Computed values

| Crystal | Space group | Case | Theory | Remark | Result |
|---|---|---|---|---|---|
| tetragonal MoCuAl<sub>4</sub> | I4/mmm | neutral Cu vacancy, calculated in a cell of 24 atoms | MVS | - | N(E) within ~0.4 eV of E<sub>F</sub> 0.146 states/eV per atom |
| Zn4Ge4SiAs7 | C2 | far pair | DFT-r2SCAN | - | unit cell dimension a 11.26 Å; cell length b 11.35 Å; unit cell dimension c 12.49 Å; minimum distance between the two silicon atoms 6.856 Å |
| tetragonal Ca<sub>5</sub>PdAu<sub>4</sub> | P4/mmm | (110) surface, 10.0 Å thin film | DFT-HSE06 | - | work function φ 2.8 eV |
| Zr5In3 | - | (110) film, about 8 Å thick ({101} on the underlying tetragonal axes) | DFT-HSE06 | - | N(E) within ~0.2 eV of E<sub>F</sub> 0.858 states/eV per atom |
| CuZn3Ga | Cmcm | (110) surface, 8.1 Å film | DFT-r2SCAN | - | calculated bandgap 0.0 eV |
| Ru6RhAl7 | P4/mmm | - | PBEsol+DMFT | - | maximum PM-phase persistent d-shell moment 0.134 μB; largest instantaneous d-shell moment m<sub>inst</sub> 1.407 μB |
| rhombohedral PtNi<sub>3</sub> | R-3m | (10-10) surface, 6.0 Å thin film | DFT-HSE06 | doubtful: it includes the strain energy of another functional's geometry | γ<sub>surf</sub> 1.8 J m-2 |
| monoclinic Mg<sub>3</sub>CdZn<sub>3</sub>O<sub>7</sub> | Cm | neutral Zn vacancy (site 3 of 3), 28-atom supercell, referenced to the pure elements | DFT (LDA) | doubtful: it includes the strain energy of another functional's geometry | defect formation energy 6.7 eV |